r²SCAN+rVV10 predicts that tetragonal KTcF<sub>6</sub> in P4<sub>2</sub>/mcm has a density ρ of 3.32 g/cm^3, an E<sub>compound</sub> − E<sub>competing</sub> phases of 16 meV atom⁻¹ and a cohesive energy E<sub>c</sub> of 4.22 eV/atom.
r2SCAN meta-GGA predicts that tetragonal Sr<sub>2</sub>AsF in I-42d has a density ρ of 4.23 g/cm^3, an E<sub>compound</sub> − E<sub>competing</sub> phases of 244 meV atom⁻¹ and a cohesive energy E<sub>c</sub> of 4.02 eV/atom.
HSE06 hybrid DFT predicts that Y<sub>2</sub>CdS<sub>4</sub> thiospinel has a theoretical E<sub>g</sub> (direct) of 2.11 eV.
r2SCAN meta-GGA gives tetragonal SrLu<sub>2</sub>Al<sub>2</sub>O<sub>7</sub> in I4/mmm a formation energy per atom of -3.51 eV/atom.
r2SCAN meta-GGA gives hexagonal MgPb<sub>5</sub> in P-6m2 a magnetic moment of 0.00 Bohr magnetons per atom.
r²SCAN+rVV10 gives orthorhombic GaOCl in Cmcm a density ρ of 4.01 g/cm^3, an E<sub>compound</sub> − E<sub>competing</sub> phases of 10 meV atom⁻¹ and a cohesive energy E<sub>c</sub> of 4.19 eV/atom.
DD-r²SCANH with spin-orbit coupling predicts that orthorhombic LiLaTiO<sub>4</sub> in Ama2 has a theoretical band gap of 7.02 eV.
r2SCAN meta-GGA gives orthorhombic NdCrS<sub>3</sub> in Pnma a formation energy per atom of -1.74 eV/atom.
GW (G₀W₀@HSE06) predicts that monoclinic K<sub>3</sub>NCl<sub>6</sub> in C2/m (start: HSE06) has a theoretical band gap of 5.92 eV.
r²SCAN+U predicts that NaMnAsPO7 in P1 has a formation energy per atom of -2.06 eV/atom.
HSEsol predicts that orthorhombic RbCdBr<sub>3</sub> in Pnma has a magnetic moment of 0.00 Bohr magnetons per atom.
r²SCAN+U gives orthorhombic LiNiCl<sub>3</sub> in Fddd a density ρ of 2.98 g/cm^3.
r2SCAN meta-GGA gives tetragonal Na<sub>2</sub>LiScSb<sub>2</sub> in P-4m2 a formation energy per atom of -0.79 eV/atom.
r2SCAN meta-GGA gives tetragonal Tl<sub>4</sub>WO<sub>5</sub> in I4 (spin-restricted) a density ρ of 9.85 g/cm^3 and a cohesive energy E<sub>c</sub> of 4.49 eV/atom.
r²SCAN+rVV10 predicts that orthorhombic IrSiAs in Pmn2<sub>1</sub> has a shear elastic modulus of 121 GPa and an E-modulus of 300 GPa.
r2SCAN meta-GGA gives orthorhombic Yb<sub>2</sub>(BO<sub>3</sub>)F in Amm2 a density ρ of 7.75 g/cm^3, an E<sub>compound</sub> − E<sub>competing</sub> phases of 112 meV atom⁻¹, a cohesive energy E<sub>c</sub> of 5.96 eV/atom and a density of states at the Fermi energy of 0.40 per eV per atom.